First-principles data

compound & case & theory & remark & result \\
\hline
amorphous InGaZnO4 of low density (5.53 g/cm³) & Zn atom (bonded to 5 O at 1.92 to 2.23 Å), defect-free, quenched sample 2 & r2SCAN & such values missed their lab check; a learned potential made the glass & electric quadrupole interaction constant C_Q(⁶⁷Zn) -27.9 MHz; EFG asymmetry parameter η 0.87 \\
free-standing hexagonal BN monolayer with one B atom replaced by In & - & HSE06 & depends on the cell's size; not checked against measurements & ΔH$_f$ for q = 0 with solid In and α-B as reservoirs 6.87 eV \\